DFT results

PBEsol run on Mn at a Σ = 11 (332)[1-10] symmetric tilt GB in body-centred cubic Mo, 1 solute atom per 0.93 nm² (remark: only its sign in r2SCAN was checked against measurements) finished: Rice-Wang change in the work of separation per solute atom (negative if embrittling) (solute at its most stable site on either fracture surface) = 0.28 eV
r²SCAN run on Cr segregant at the Ti-terminated Cu(111)/TiN(111) coincidence interface, 0.66 nm² of interface per solute atom, surface cell ratio 4:3, relative rotation 30°, residual TiN strain -2.4% / -2.4% (remark: this method missed its lab check; an idealized interface, with no sites tried inside the TiN; the conductor would break within itself first) finished: Rice-Wang change in the work of separation per solute atom (negative if embrittling) (solute on the TiN fracture surface) = 0.03 eV, change in the work of separation per area (solute on the TiN fracture surface) = 0.01 J/m²
PBEsol run on Ag at the Ir Σ3 (112)[1-10] symmetric tilt GB (fcc), 1 solute atom per 0.72 nm² (remark: only its sign in r2SCAN was checked against measurements) finished: Rice-Wang change in the work of separation per solute atom (negative if embrittling) (solute left where the cleavage finds it) = -0.45 eV
PBEsol run on Cl substituting for Si at the coincidence interface of C54 TiSi2(001) with N-terminated wurtzite AlN(000-1), a single solute atom per 0.79 nm², 4:9 in-plane cell ratio, misoriented by 0.1°, AlN strained 2.5%/1.9%, shortest axis taken as a and longest as c (remark: the same calculation in r2SCAN missed its lab check; an idealized interface, with no sites tried inside the AlN; may depend strongly on the coverage; the conductor would break within itself first; the fracture surfaces are metastable; includes a transfer of charge that parted faces wouldn't have) finished: Rice-Wang change in the work of separation per solute atom (negative if embrittling) (solute on the AlN fracture surface) = -0.43 eV
PBEsol run on Ni on the Ti site at the (113) twin boundary in C54 TiSi2, one solute atom per 0.72 nm², Miller indices for the setting with short a, intermediate b and long c (remark: not checked against measurements; the fracture surfaces are metastable) finished: Rice-Wang change in the work of separation per solute atom (negative if embrittling) (solute at its most stable site on either fracture surface) = -0.51 eV